First-principles data

LAK run on tetragonal Fr2MoOI5 (I4mm, tetragonal), -4.5% [110] uniaxial strain, lateral dimensions fixed (remark: not the ground state) finished: largest single-site spin moment (m_max) = 0.897 μB
PBEsol+SOC run on rhombohedral NaCeS2 (R-3m, rhombohedral) finished: largest single-site spin moment (m_max) = 0.860 μB, magnitude of the largest atomic orbital magnetic moment = 0.737 μB